Calculated properties

We ran DFT-PBE on B4NScY2 [#166] and found that its shear modulus is 151 GPa and its Young modulus is 349 GPa. We ran DFT-PBE on C2HfN4 [#136] and found that its density ρ is 3.52 g cm⁻³, its E_compound − E_competing phases is 56 meV per atom and its atomization energy per atom is 6.66 eV per atom. We ran r2SCAN+rVV10 on Bi3ClF4O2 [#2] and found that its magnetic moment is 0.00 Bohr magnetons per atom. We ran hybrid DFT (HSE06) on Ba3Er2O6 [Cmcm] (remark: 4f moments left out) and found that its magnetic moment is 0.00 Bohr magnetons per atom. We ran DFT (r2SCAN) on Th3N4 [R-3m] and found that its ΔH_f is -1.84 eV per atom. In the lab, it shows a formation enthalpy of -310 kcal/mol (298 K). We ran DFT (r2SCAN) on Cs2CuO2 [#72] and found that its largest local moment is 0.58 μB, its saturation magnetic polarisation J_s is 0.00 T and its energy of the lowest non-ferromagnetic order relative to the ferromagnetic state is -10 meV per magnetic atom. When N5SiTh2Y [#116] is calculated with G0W0 with the Wannier-Mott model (from r2SCAN), the G0W0-BSE energy of the first direct exciton is 2.64 eV. When Fe2Se3 [Cc] is calculated with BEEF-vdW, the density ρ is 4.65 g cm⁻³.